ScCu5 (space group P6/mmm), Ag substituting for Cu (6-fold site), 1 in 30 | DFT-r2SCAN | substitution energy 0.54 eV
Zn3Zr3N (space group Fd-3m, No. 227), Ta_Zr, 1 in every 12 substituted | OFR2 (remark: doubtful: it includes the strain energy of another functional's geometry) | substitution energy 0.84 eV
NbAu2 (space group P6/mmm), Ni substituting for Au, 1 in 18 | PET-OMat-S (machine-learned potential) | substitution energy -0.09 eV
Na5MoNO4 (space group Cmcm), C substituting for N, 1 in 4 | DFT-r2SCAN | substitution energy 3.77 eV
SnCoTi4 (space group P4/mcc, No. 124), Al_Sn, 1 in every 4 substituted | SevenNet-l3i5 (machine-learned potential) | substitution energy -0.52 eV
UNa2TeO7 (space group Ama2, No. 40), Pb_Na (8-fold site), 1 in every 8 substituted | DFT-PBEsol | substitution energy 1.66 eV
C40 CrSi2, O_Si, 1 in every 18 substituted | DFT-r2SCAN | substitution energy 1.59 eV
Al2Ta3C (space group P4_132, No. 213), Cd_Al, 1 in every 8 substituted | N12 | substitution energy 1.29 eV
ordered Mg0.25Cd0.5Hg0.25S (space group I-42m, No. 121), Br_S, 1 in every 16 substituted | vdW-DF3-opt1 (remark: doubtful: it includes the strain energy of another functional's geometry) | substitution energy 0.42 eV
CoTaSi (space group F-43m, No. 216), Mo_Ta, 1 in every 8 substituted | DFT-r2SCAN | substitution energy 1.60 eV
MgSiPAs (space group I212121), Se substituting for As, 1 in 10 | DFT-HSE06 (remark: doubtful: it includes the strain energy of another functional's geometry) | substitution energy 0.62 eV
gahnite (Al2ZnO4), Mo_Al, 1 in every 8 substituted | r2SCAN+rVV10 | substitution energy 4.92 eV
Hg2K2SO3Cl4 (space group P2_1/m, No. 11), In_Hg (next to 2 Cl), 1 in every 4 substituted | DFT-HSE06 | substitution energy -0.27 eV
Ir2Hf2Ca (space group I4/mmm, No. 139), Zr_Hf, 1 in every 10 substituted | DFT-PBEsol | substitution energy 0.14 eV
W5Si3 (space group C2/c), Re substituting for W (6-fold site), 1 in 20 | PET-MAD-S 1.6 (machine-learned potential) | substitution energy 0.00 eV
ordered HfSSe0.75Te0.25 (space group P3m1, No. 156), O_S (site 1 of 4), 1 in every 12 substituted | r2SCAN+D3(BJ) (remark: doubtful) | substitution energy -2.05 eV